Task: estimate the r2SCAN meta-GGA result for MoFe$_9$Sb$_3$ (molybdenum iron antimonide) (No. 40) (remark: the magnetic order is undecided).
Answer: net spin moment 1.78 μB/atom

Q: What does r2SCAN meta-GGA give for KNaTeOF$_6$ (No. 14)?
A: The formation energy per atom is -2.34 eV/atom.

Q: What does r2SCAN meta-GGA give for Zr6Si2B (P-62m)?
A: The compression modulus is 132 GPa.

Task: estimate the r²SCAN+rVV10 result for the (0001) surface of WSeS (P321).
Answer: ionization potential 5.90 eV

Task: estimate the r2SCAN meta-GGA result for magnesium aluminate (No. 13).
Answer: compression modulus 212 GPa
Measurements on MgAl2O4 (Fd-3m) find a bulk modulus of 196.9 GPa (adiabatic).

Task: estimate the HSEsol result for YBiSc2(BO3)4 (P1).
Answer: net spin moment 0.00 μB/atom

Task: estimate the DD-RSH-CAM with spin-orbit coupling result for ordered Hf$_{0.5}$Zr$_{0.5}$O$_2$ (No. 4).
Answer: calculated E$_g$^dir − E$_g$ (DD-RSH-CAM) 0.06 eV

Q: What does r2SCAN meta-GGA give for the (112) facet of germanium dioxide (No. 141)?
A: The surface energy σ is 1.20 J/m2.

Q: What does the study of doping limits (r²SCAN+rVV10, against HSE06's band edges) give for ordered RuTe$_{0.25}$Se$_{1.75}$ (No. 4)?
A: The n-type dopability limit below the conduction-band minimum (CBM) is -1.23 eV and the p-type pinning level E$_{pin}$ − E$_{VBM}$ is -0.29 eV.

Q: What does r²SCAN+rVV10 give for Li2V7Si4S16 (P1)?
A: The formation energy per atom is -1.11 eV/atom.

Task: estimate the r2SCAN meta-GGA result for Sc$_3$WN$_5$ (scandium tungsten nitride) (No. 148).
Answer: shear modulus 50 GPa and tensile modulus 131 GPa

Task: estimate the r2SCAN meta-GGA result for orthorhombic ruthenium sesquisilicide.
Answer: formation energy per atom -0.62 eV/atom

Task: estimate the r2SCAN meta-GGA result for intermetallic Pt$_6$In (No. 176).
Answer: formation energy per atom -0.18 eV/atom

Q: What does r²SCAN+rVV10 give for W$_{10}$Se$_{19}$ (tungsten selenide) (No. 44)?
A: The net spin moment is 0.00 μB/atom.

Q: What does HSE06 hybrid DFT give for LaBiSc2O6 (Pmc21)?
A: The calculated smallest valence-to-conduction band separation at the same k-point is 4.59 eV, the calculated energy gap including spin-orbit interaction is 3.95 eV, the crystallographic density D$_x$ is 6.73 g/cm^3 and the decomposition energy (negative if stable) is 46 meV atom⁻¹.

Task: estimate the r2SCAN meta-GGA result for HfTi$_2$N$_3$ (hafnium titanium nitride) (No. 164).
Answer: crystallographic density D$_x$ 8.55 g/cm^3, decomposition energy (negative if stable) 37 meV atom⁻¹, cohesive energy of the solid 6.91 eV/atom and density of states at the Fermi level 0.35 per eV per atom